* K2ScRuO6 [Fm-3m, cubic], neutral Sc on the Ru site (ScRu), supercell of 40 atoms: DFT-LDA average DOS within approximately ±0.4 eV of the Fermi level 0.505 states/eV per atom